First-principles data

r²SCAN + Landauer transport gives Ti at the [1-10]-tilt Σ3 (112) coherent twin boundary in body-centered cubic Mo (substituted for Mo, areal solute concentration 8.22 atoms/nm²) (remark: this method missed its lab check on pure metals' clean boundaries; the solute hardly binds there; the solute's site lies off the boundary plane; the solute changed the boundary's structure; may not be converged) a solute-induced increase in specific grain boundary resistance of 0.205 fΩ m², a resistance-area product of 0.865 fΩ m², a 1 − T̄ (T̄ = mean electron transmission probability) of 50.9 % and a Landauer conductance per unit cross-sectional area of 0.5882 ×10¹⁵ S/m². PBEsol + Landauer transport gives C at the (10-11)[1-210] symmetric tilt grain boundary in hcp Ru (interstitial, 2.53 solute atoms per nm²) (remark: the same calculation in r2SCAN missed its lab check on pure metals' clean boundaries; may not be converged) a solute-induced increase in specific grain boundary resistance of 0.178 fΩ m², a resistance-area product of 0.462 fΩ m², a 1 − T̄ (T̄ = mean electron transmission probability) of 42.7 % and a Landauer conductance per unit cross-sectional area of 0.9254 ×10¹⁵ S/m². PBEsol + Landauer transport predicts that W at the Σ11 (113)[1-10] symmetric tilt grain boundary in fcc Cu (substituting for Cu, 4.72 solute atoms per nm²) (remark: the same calculation in r2SCAN missed its lab check on pure metals' clean boundaries; may not be converged) has a solute-induced increase in specific grain boundary resistance of 1.11 fΩ m², a resistance-area product of 1.17 fΩ m², a 1 − T̄ (T̄ = mean electron transmission probability) of 57.2 % and a Landauer conductance per unit cross-sectional area of 0.4872 ×10¹⁵ S/m².